compound, symmetry, method, V/N [A^3/atom]
ordered Ga0.5Al0.5As0.5Sb0.5, Pmm2, LDA, 25
Ni2Zn3Si, Fd-3m, PBE, 13
Ba2HgGa2O6, R-3m, MACE-MPA-0 (machine-learned potential), 18
ordered Ta0.5Nb1.5VN3, P3m1, r2SCAN, 10